Computed values

[SG4] Ni2Pt2Al (C2/m): mean density of states in a window of roughly ±0.4 eV centred on EF = 1.107 states/eV per atom, highest zone-center phonon frequency of the computed cell = 336.4 cm-1, excess enthalpy over a mechanical mixture of I4/m Ni4Al and I4/m Pt4Al = -78.02 meV per atom